When GaLiO<sub>2</sub> in Cmc2<sub>1</sub> is calculated with r²SCAN+U, the net spin moment is 0.00 μB per atom.